## gas-phase reaction Ru(C2H5)Cp(CO) + SiH(OSiH3)3 → RuH(Si(OSiH3)3)(C2H5)Cp(CO), second reactant: a molecular model of a hydride; surface modeled: silica
transition-state theory with Eckart tunneling on ωB97M-V//ωB97X-D3(BJ) results
remark: not checked against measurements
base-10 logarithm of the high-pressure-limit probability of reaction per collision at 100 °C: -10.8
base-10 logarithm of the high-pressure-limit probability of reaction per collision at 200 °C: -9.9
base-10 logarithm of the high-pressure-limit probability of reaction per collision at 300 °C: -9.3
base-10 logarithm of the high-pressure-limit probability of reaction per collision at 400 °C: -8.8